When the aqueous reaction H2O2 + Si(OH)3(OSiF3) → SiF3(OOH) + Si(OH)4 (undissociated molecules at 1 mol/L in pure water, no explicit solvent) is calculated with LC-ωPBE-D3(BJ)/SMD//B3LYP-D4 (remark: checked against only a few measurements), the free-energy change ΔG from reactants to products at 25 °C is 45.6 kJ mol⁻¹. When the aqueous reaction H2O2 + Ti(OH)3(OTi(OH)3) → Ti(OH)3(OOH) + Ti(OH)4 (undissociated molecules at 1 mol/L in pure water, no explicit solvent) is calculated with LC-ωPBE-D3(BJ)/SMD//B3LYP-D4 (remark: checked against only a few measurements), the free-energy change ΔG from reactants to products at 25 °C is 14.7 kJ mol⁻¹. When the aqueous reaction SiF2(SiH3)2 + NH3 → SiF2(NH2)(SiH3) + SiH4 (undissociated molecules at 1 mol/L in pure water, no explicit solvent) is calculated with LC-ωPBE-D3(BJ)/SMD//B3LYP-D4 (remark: checked against only a few measurements), the free-energy change ΔG from reactants to products at 25 °C is -84.1 kJ mol⁻¹. We ran ωB97M-V/SMD//B3LYP-D4 on the reaction H₂O + Ge(SiH₃)(OSiH₃)₃ → Ge(OH)(OSiH₃)₃ + SiH₄ in aqueous solution (1 M undissociated species in pure water, implicit solvent only) (remark: checked against only a few measurements) and found that its free-energy change ΔG from reactants to products at 25 °C is -22.0 kJ mol⁻¹ and its electronic energy difference ΔE_el (products minus reactants) is -1.7 kJ mol⁻¹.